Within r2SCAN+rVV10, molybdenum at the zinc position in ordered Mg₀.₅Zn₀.₅Se [P-4m2] (an ordered alloy) is found to have a minimum Mo–Se interatomic distance in charge state +2 of 2.45 Å, a displacement of Mo from the lattice site in charge state +2 of 0.01 Å, a minimum Mo–Se interatomic distance in charge state +1 of 2.53 Å, a displacement of Mo from the lattice site in charge state +1 of 0.13 Å, a minimum Mo–Se interatomic distance in charge state 0 of 2.61 Å and a displacement of Mo from the lattice site in charge state 0 of 0.03 Å.
Molybdenum at the magnesium position in ordered Mg₀.₂₅Zn₀.₇₅Se [P-43m] (an ordered alloy) was studied in DD-RSH-CAM, where its minimum Mo–Se interatomic distance in charge state -1 equals 2.62 Å and its displacement of Mo from the lattice site in charge state -1 equals 0.08 Å.